DFT results

MnLi2Se2 (Ibam, No. 72) by r2SCAN+rVV10 => D_calc 3.87 g/cm³, energy relative to competing phases 58 meV/atom, energy of cohesion 3.59 eV atom⁻¹
Ti2N2S (P63/mmc) by hybrid DFT (HSE06) => computed energy gap 0.33 eV
OsCrCa2O6 (P21/c, No. 14) by a test of r2SCAN's magnetic order (no splitting calculated) => average altermagnetic splitting ⟨ΔE⟩ from HSE06 0.000 eV
Cr5Fe3S12 (P3, No. 143) by DFT (r2SCAN) => maximum local magnetic moment 3.60 μ_B, μ_0M_s 0.13 T, energy gain of the FM state over the most stable alternative spin configuration -94 meV per magnetic atom
LiV2F6 (P42/mnm) by r2SCAN+U => maximum spin polarization of the current over all directions 0.0 %, maximum altermagnetic spin splitting 0.00 eV, avg. altermagnetic splitting ΔE_avg 0.000 eV, stabilization energy of the best altermagnetic state over the best non-altermagnetic state -44.7 meV per magnetic atom
Rb2MgBeF6 (Fm-3m) by DFT (r2SCAN) => D_calc 4.38 g/cm³, energy relative to competing phases 193 meV/atom, energy of cohesion 4.50 eV atom⁻¹
CuPS (Cm, No. 8) by HSEsol => magnetic moment 0.00 μ_B/atom
U3W2Co9B4 (P6/mmm) by DFT (r2SCAN) => maximum local magnetic moment 2.03 μ_B, μ_0M_s 0.13 T, absolute DOS spin polarization at EF 39 %
Li2NaBN2 (P-421m, No. 113) by DFT (r2SCAN) => atomic volume 11.0 Å³/atom
NiCsI3 (P63/mmc, No. 194) by r2SCAN+rVV10 => atomic volume 35.6 Å³/atom
GdAg3 (I4/mmm) by DFT (r2SCAN) => magnetic moment 0.00 μ_B/atom
Al2La2Sr3O9 (I4/mmm, No. 139) by hybrid DFT (HSE06) => computed minimum direct band gap 4.28 eV